Within WC, tetragonal Zr₂Ni₂GeSi (No. 99) (on the lattice of Nb2Ni2GeSi) is found to have a density of states within about 0.2 eV of the Fermi level of 0.583 states/eV per atom.